DFT results

Calculations on stannite Cu₂ZnGeSe₄ with DFT-r2SCAN yield a volumetric mass density of 5.54 g/cm³, a ΔE vs. competing phases of 8 meV atom⁻¹ and a cohesive energy (E_coh) of 3.34 eV per atom. As measured, it has a density of 5.5 g/cm³ (tetragonal stannite, observed).

With DFT-HSE06, we obtain for the cesium neodymium cadmium telluride CsNdCdTe₃ (#63) (remark: 4f levels left out) a theoretical Eg of 2.15 eV.

With band alignment in G0W0 (on r2SCAN's bands), we obtain for the (1 1 0) surface of zinc-blende InAs a G0W0 ionization potential of 5.58 eV and a G0W0 electron affinity of the most stable surface of 5.23 eV. In the lab, it shows an ionisation energy of 5.31 eV (single crystal, (110) face, 2.5e+15 carriers per cm³, 300 K, photoelectric emission) and an electron affinity of 4.9 eV (single crystal, (110) face, photoelectric threshold minus gap).

With DFT-r2SCAN, we obtain for the (1 3 1) surface of lanthanum gold germanide LaAu₄Ge₂ (#65) (remark: on (131), N next to La, H to Ge) a r2SCAN dissociative adsorption energy of NH₃ (adjacent fragments) of -0.10 eV.

Calculations on a neutral B vacancy in Ba3(BO3)As (P63/mmc) with r2SCAN+rVV10 yield a M_tot(with vacancy) − M_tot(pristine) of 0.60 Bohr magnetons.

Calculations on Na_Y in orthorhombic YF₃ with r2SCAN, against HSE06's band edges yield a depth of the deepest CTL from the closest band edge of 2.86 eV, a defect PL peak position of 4.72 eV and a classical capture barrier height in the configuration coordinate diagram of 2.08 eV.

With DFT-HSE06, we obtain for zinc-blende GaN a net magnetization of 0.00 μB per atom.

Calculations on L12 Fe₃Ge with DFT-r2SCAN yield a net magnetization of 1.95 μB per atom. When it is measured, the saturation moment per atom is 1.65 μB (cubic L1_2 (ε1), 0 K).